First-principles data

HSE06@PBE gives InAlPAs [P3m1] (-2.4% biaxial strain in the (0001) plane) a calculated minimum direct energy gap of 1.234 eV. Experiment gives unstrained CdS (P63mc) a band gap of 2.4 eV (bulk). HSE06@PBE gives hexagonal cadmium monosulfide (+2.4% biaxial strain in the (11-20) plane, other dimensions held) a calculated minimum direct energy gap of 1.919 eV.